First-principles data

formula	space group	theory	result
monoclinic Na6Fe2O5	No. 8	r²SCAN	electron band mass 0.95 mₑ
rhombohedral SeS2	No. 166	DD-RSH-CAM	calculated band gap Eg 0.93 eV